Computed values

Crystal, Space group, Theory, CBM effective mass [m₀]
MgCdBeS3, "P3m1, trigonal", PBEsol, 0.24